Simulation summary

barium yttrium tantalate [P4/mmm] | DFT-PBEsol | density ρ: 7.122 g/cm^3 | average nearest-neighbor distance ⟨d_NN⟩: 2.206 Å | unit-cell parameter a: 5.955 Å | c-axis length: 4.212 Å | mean bond length between the Ta site and its 6 nearest neighbours: 2.006 Å
CoGe [Pnma] | DFT-PBEsol | density ρ: 8.614 g/cm^3 | average nearest-neighbor distance ⟨d_NN⟩: 2.316 Å | unit-cell parameter a: 5.366 Å | length of lattice vector b: 3.129 Å | c-axis length: 6.042 Å | mean bond length between the Co site and its 10 nearest neighbours: 2.551 Å; vs measured: CoGe (Ni3Sn4 type, C2/m): density 8.24 g/cm³ (pycnometric)
Sr2Ge [P63/mmc] | DFT-PBEsol | density ρ: 4.428 g/cm^3 | average nearest-neighbor distance ⟨d_NN⟩: 3.275 Å | unit-cell parameter a: 5.376 Å | c-axis length: 7.428 Å | average distance from the Sr site to its first coordination shell: 3.538 Å
MgZn3S4 [Amm2] | DFT-PBE | density ρ: 3.457 g/cm^3 | average nearest-neighbor distance ⟨d_NN⟩: 2.371 Å | unit-cell parameter a: 3.896 Å | length of lattice vector b: 7.795 Å | c-axis length: 11.03 Å | mean bond length between the Zn site and its 4 nearest neighbours: 2.372 Å
ReHfS₂Se₂ [P6̄m2] | PBE+D3(BJ) | density ρ: 7.893 g/cm^3 | average nearest-neighbor distance ⟨d_NN⟩: 2.530 Å | unit-cell parameter a: 3.425 Å | c-axis length: 12.15 Å | mean bond length between the Hf site and its 6 nearest neighbours: 2.633 Å
cadmium tin nitride [R3m] | DFT-PBEsol | density ρ: 6.831 g/cm^3 | average nearest-neighbor distance ⟨d_NN⟩: 2.088 Å | unit-cell parameter a: 3.522 Å | c-axis length: 17.59 Å | average distance from the Sn site to its first coordination shell: 1.998 Å
W₄S₅Se₃ [Pm], Pm-ordered, unlike-pair fraction 18% | PBE+D3(BJ) | density ρ: 8.572 g/cm^3 | average nearest-neighbor distance ⟨d_NN⟩: 2.439 Å | unit-cell parameter a: 5.536 Å | length of lattice vector b: 3.198 Å | c-axis length: 12.39 Å | ∠(a, c) of the conventional cell: 90.02 degrees
AlGa₃As₄ [Amm2] | DFT-PBEsol | density ρ: 4.833 g/cm^3 | average nearest-neighbor distance ⟨d_NN⟩: 2.461 Å
indium monoarsenide [P6₃/mmc] | DFT-PBEsol | density ρ: 6.885 g/cm^3 | average nearest-neighbor distance ⟨d_NN⟩: 2.841 Å | unit-cell parameter a: 3.941 Å | c-axis length: 6.805 Å | mean bond length between the In site and its 6 nearest neighbours: 2.841 Å; vs measured: InAs (F-43m): density 5.68 g/cm³ (300 K)
Sn2ZrTiO6 [Pmm2] | DFT-PBEsol | density ρ: 5.801 g/cm^3 | average nearest-neighbor distance ⟨d_NN⟩: 1.998 Å | unit-cell parameter a: 3.945 Å | length of lattice vector b: 7.822 Å | c-axis length: 4.384 Å | mean bond length between the Sn site and its 8 nearest neighbours: 2.625 Å
LiInO [P4/mmm] | DFT-PBEsol | density ρ: 5.787 g/cm^3 | average nearest-neighbor distance ⟨d_NN⟩: 2.147 Å | unit-cell parameter a: 2.981 Å | c-axis length: 4.447 Å | mean bond length between the Li site and its 2 nearest neighbours: 2.108 Å
Cd₂Hf [Fd3̄m] | DFT-PBEsol (remark: doubtful) | density ρ: 11.06 g/cm^3